DFT results

TaNb2 (I4/mmm) by PBEsol => ρ(300 K) 18 uOhm cm